DFT results

According to r²SCAN+rVV10, Zn/Ag(100) (single adatom) has a d_min(adatom–Ag) at the lowest-energy adsorption site of 2.60 angstrom, a vertical distance above the outermost atom of the clean surface, at the minimum-energy site of 1.57 angstrom, an atoms-in-molecules (AIM) charge at the lowest-energy site of 0.19 e and an adatom local spin magnetic moment, magnitude, by Hirshfeld analysis at the energetically most favourable site of 0.00 μB.